First-principles data

When monoclinic Ge4 Ni3 Pt1 (space group Pm) is calculated with GGA-PBE, the density of states N(E) averaged over approximately E$_{F}$ ± 0.2 eV is 0.314 states/eV per atom.
When Ag2Ni3Sn2 (space group C2/m) (-0.75% uniaxial strain along [010]) is calculated with GGA-PBE, the density of states N(E) averaged over approximately E$_{F}$ ± 0.2 eV is 0.629 states/eV per atom, the strain energy per atom is 0.174 meV/atom and the σ (uniaxial, tension positive) is -0.494 GPa.
When GeSiCSn (space group Pmm2) (at 1.5 GPa) is calculated with GGA-PBEsol, the density of states N(E) averaged over approximately E$_{F}$ ± 0.2 eV is 0.260 states/eV per atom and the mean Fermi speed is 8.451 10⁵ m/s.
We ran revPBE on tetragonal Ni1 Sn1 Te4 Tl2 (space group I$\bar{4}$2m) and found that its density of states N(E) averaged over approximately E$_{F}$ ± 0.2 eV is 0.796 states/eV per atom, its spin polarization near the Fermi level is -23.79 % and its maximum local spin moment is 0.455 μ_B.
We ran RPBE on hexagonal manganese(II) selenide (space group P6$_{3}$/mmc) (remark: not the ground state) and found that its density of states N(E) averaged over approximately E$_{F}$ ± 0.2 eV is 0.713 states/eV per atom, its mean Fermi speed is 4.050 10⁵ m/s, its spin polarization near the Fermi level is -3.04 % and its maximum local spin moment is 3.611 μ_B.
We ran PW91 on hexagonal C1 In2 O1 (space group P$\bar{6}$m2) and found that its density of states N(E) averaged over approximately E$_{F}$ ± 0.2 eV is 0.127 states/eV per atom.
We ran DFT-LDA on B2 ScAl (space group Pm$\bar{3}$m) (with the lattice vectors of ScPt) and found that its density of states N(E) averaged over approximately E$_{F}$ ± 0.2 eV is 0.350 states/eV per atom, its polycrystalline shear modulus in the Voigt-Reuss-Hill approximation is 57.50 GPa, its Young's modulus (Voigt–Reuss–Hill average) is 147.9 GPa, its single-crystal elastic constant C11 is 137.7 GPa, its single-crystal elastic constant C12 is 103.6 GPa and its single-crystal elastic constant C44 is 121.6 GPa.
We ran DFT-LDA on Hf3N2 (space group R3m) and found that its density of states N(E) averaged over approximately E$_{F}$ ± 0.2 eV is 0.602 states/eV per atom.
When cubic Fe1 Ni3 (space group Fm$\bar{3}$m) is calculated with AM05 (remark: doubtful), the density of states N(E) averaged over approximately E$_{F}$ ± 0.2 eV is 0.945 states/eV per atom and the spin polarization near the Fermi level is -49.01 %.
We ran GGA-PBEsol on tetragonal Pt1 Ru1 (space group P4/mmm) (with the lattice vectors of FeRu) and found that its density of states N(E) averaged over approximately E$_{F}$ ± 0.2 eV is 0.956 states/eV per atom and its mean Fermi speed is 6.673 10⁵ m/s.
When TiCr2MoN4 (space group Pmm2) is calculated with r²SCAN, the density of states N(E) averaged over approximately E$_{F}$ ± 0.2 eV is 0.360 states/eV per atom, the spin polarization near the Fermi level is 16.61 % and the maximum local spin moment is 0.828 μ_B.
When cubic Au2 Ca1 In1 (space group Fm$\bar{3}$m) is calculated with PW91, the density of states N(E) averaged over approximately E$_{F}$ ± 0.2 eV is 0.381 states/eV per atom and the mean Fermi speed is 9.356 10⁵ m/s.
We ran DFT-LDA on ZrTi3NbN5 (space group I4mm) and found that its density of states N(E) averaged over approximately E$_{F}$ ± 0.2 eV is 0.408 states/eV per atom.
We ran rSCAN on tetragonal Ce1 S6 Sr2 W1 (space group P4/mmm) and found that its density of states N(E) averaged over approximately E$_{F}$ ± 0.2 eV is 0.461 states/eV per atom.
We ran GGA-PBEsol on a sheet of Se4 Sn1 Ti1 (with the lattice vectors of HfSnSe$_{4}$) (remark: doubtful) and found that its density of states N(E) averaged over approximately E$_{F}$ ± 0.2 eV is 0.246 states/eV per atom.
When ZnAl2 (space group P-3m1) (-3% biaxial strain in the (0001) plane) is calculated with WC, the density of states N(E) averaged over approximately E$_{F}$ ± 0.2 eV is 0.358 states/eV per atom and the mean Fermi speed is 12.45 10⁵ m/s.
When fcc palladium ((001) biaxial strain, ε = +1%) is calculated with GGA-PBE, the density of states N(E) averaged over approximately E$_{F}$ ± 0.2 eV is 2.242 states/eV per atom, the mean Fermi speed is 2.798 10⁵ m/s, the strain energy per atom is 1.340 meV/atom and the mean in-plane normal stress in the tension-positive convention is 1.249 GPa.
We ran r²SCAN on trigonal Mo1 N2 Nb1 (space group P$\bar{3}$m1) and found that its density of states N(E) averaged over approximately E$_{F}$ ± 0.2 eV is 0.372 states/eV per atom.
When orthorhombic ordered Ge$_{0.25}$Si$_{0.75}$C (space group Pmm2) (under an applied pressure of 4 GPa) is calculated with rev-vdW-DF2, the density of states N(E) averaged over approximately E$_{F}$ ± 0.2 eV is 0.182 states/eV per atom.
Experimentally, Co1 Fe1 (Pm-3m) has an ordered moment of 2.8 μB (for Fe, ordered alloy, approximate, neutron diffraction and magnetization). We ran DFT-LDA on rhombohedral Co1 Fe1 (space group R$\bar{3}$m) and found that its density of states N(E) averaged over approximately E$_{F}$ ± 0.2 eV is 1.554 states/eV per atom, its mean Fermi speed is 3.447 10⁵ m/s and its maximum local spin moment is 0.000 μ_B.
When Ca3In (space group Fm-3m) (-1% biaxial strain in the (001) plane) is calculated with GGA-PBEsol, the density of states N(E) averaged over approximately E$_{F}$ ± 0.2 eV is 0.704 states/eV per atom, the mean Fermi speed is 3.953 10⁵ m/s, the strain energy per atom is 0.625 meV/atom and the mean in-plane normal stress in the tension-positive convention is -0.285 GPa.
When orthorhombic B2 In1 Sb3 (space group Fmm2) is calculated with r²SCAN+rVV10, the density of states N(E) averaged over approximately E$_{F}$ ± 0.2 eV is 0.147 states/eV per atom.
When rhombohedral Al1 Co4 Fe2 In1 (space group R$\bar{3}$m) ((0001) biaxial strain, ε = +1.2%) is calculated with r²SCAN+rVV10 (remark: doubtful), the density of states N(E) averaged over approximately E$_{F}$ ± 0.2 eV is 0.411 states/eV per atom and the spin polarization near the Fermi level is -15.39 %.
We ran r²SCAN on monoclinic B4 Co1 Fe1 Pt2 (space group Pm) (remark: doubtful: the average over energy may be far from the value at the Fermi level itself, and can even change the other way) and found that its density of states N(E) averaged over approximately E$_{F}$ ± 0.2 eV is 0.215 states/eV per atom.
When monoclinic N4 Ti2 V1 Zr1 (space group P2/m) ((010) biaxial strain, ε = +1%) is calculated with GGA-PBEsol, the density of states N(E) averaged over approximately E$_{F}$ ± 0.2 eV is 0.447 states/eV per atom, the spin polarization near the Fermi level is 0.41 %, the maximum local spin moment is 0.785 μ_B, the strain energy per atom is 3.221 meV/atom and the mean in-plane normal stress in the tension-positive convention is 5.521 GPa.
We ran GGA-PBEsol on orthorhombic Hf1 Nb1 O6 Sn1 (space group Imm2) and found that its density of states N(E) averaged over approximately E$_{F}$ ± 0.2 eV is 0.138 states/eV per atom.
We ran RPBE on hexagonal Ag1 Au1 Pd2 Zn2 (space group P$\bar{6}$m2) and found that its density of states N(E) averaged over approximately E$_{F}$ ± 0.2 eV is 0.279 states/eV per atom.
When tetragonal Ag6 In1 Sn1 (space group P4/mmm) ((001) biaxial strain, ε = +3%) is calculated with LAK, the density of states N(E) averaged over approximately E$_{F}$ ± 0.2 eV is 0.294 states/eV per atom.
When HfZrTiN3 (space group P3m1) (+3% biaxial strain in the (0001) plane, other dimensions held) is calculated with WC, the density of states N(E) averaged over approximately E$_{F}$ ± 0.2 eV is 0.357 states/eV per atom.
We ran DFT-LDA on hexagonal Mo1 Re1 Se4 (space group P$\bar{6}$m2) and found that its density of states N(E) averaged over approximately E$_{F}$ ± 0.2 eV is 0.570 states/eV per atom and its maximum local spin moment is 0.000 μ_B.
We ran r²SCAN on WRe (space group Cmmm) (+2% biaxial strain in the (100) plane, other dimensions held) and found that its density of states N(E) averaged over approximately E$_{F}$ ± 0.2 eV is 0.792 states/eV per atom, its mean Fermi speed is 6.998 10⁵ m/s, its strain energy per atom is 26.69 meV/atom and its mean in-plane normal stress in the tension-positive convention is 13.68 GPa.
We ran GGA-PBEsol on tetragonal Co1 In2 Ni1 (space group P4/mmm) ((001) biaxial strain, ε = -2.4%) and found that its density of states N(E) averaged over approximately E$_{F}$ ± 0.2 eV is 0.580 states/eV per atom, its mean Fermi speed is 4.517 10⁵ m/s, its spin polarization near the Fermi level is 3.95 %, its maximum local spin moment is 0.503 μ_B, its strain energy per atom is 3.967 meV/atom and its mean in-plane normal stress in the tension-positive convention is -1.492 GPa.